| formula | space group | case | theory | remark | result |
|---|---|---|---|---|---|
| GaInO4Zn | P2/m | nearest-neighbor O_i–Sn_In pair, row-type Ga/Zn arrangement, net charge: +1, defect symmetry: C1 | HSE06 at r2SCAN's lattice | the structure may be metastable in r2SCAN | bond length O-O (at the defect) 1.412 Å |
| monoclinic HfO2 | P2_1/c | nearest-neighbor O_i–Si_Hf pair, net charge 0, oxygen site of coordination number 4, defect symmetry C1 | DFT-r2SCAN | - | bond length O-O (at the defect) 1.436 Å; mean distance from Si to 2 O neighbours (for the defect's Si) 1.699 Å; net spin moment 0 μB |
| alpha-Al2O3 | R-3c | Ga on Al's site next to interstitial O, charge 0, C1 symmetry | PBEsol at r2SCAN's lattice | - | bond length O-O (at the defect) 1.462 Å |
| alpha-quartz O2Si | P3_221 | nearest-neighbor O_i–Zr_Si pair, charge state 0, C1 symmetry | DFT-r2SCAN | - | bond length O-O (at the defect) 1.513 Å; net spin moment 0 μB |